DFT results

Crystal  Case  Method  Remark  Result
NH2 overlayer on the Al/Cu-terminated θ-CuAl2(101) surface  1.41 nm² of surface per periodic cell  r2SCAN+rVV10//rev-vdW-DF2  not checked against measurements; the surface itself rearranges  integral formation energy per adsorbate at 2.8 nm⁻², NH3(g)/H2(g) references -1.00 eV; integral formation energy per adsorbate at 4.3 nm⁻², NH3(g)/H2(g) references -0.98 eV; integral formation energy per adsorbate at 5.7 nm⁻², NH3(g)/H2(g) references -0.92 eV; integral formation energy per adsorbate at 8.5 nm⁻², NH3(g)/H2(g) references -0.78 eV; integral formation energy per adsorbate at 9.9 nm⁻², NH3(g)/H2(g) references -0.74 eV
adsorbed N,N'-dimethylacetamidinate on Al-terminated Ni2Al3(10-11)  1.21 nm² cell, Me-amd: N,N'-dimethylacetamidinate  rev-vdW-DF2  not checked against measurements; a forced packing, past saturation  Ē_f per adsorbate (θ = 5.0 nm⁻², zero of energy: CH4(g), NH3(g), H2(g)) 3.73 eV